Task: estimate the r²SCAN result for Zr$_{3}$IrRh$_{2}$Zn$_{3}$ [P$\bar{6}$2m].
Answer: density of states within about 0.2 eV of the Fermi level 0.757 states/eV per atom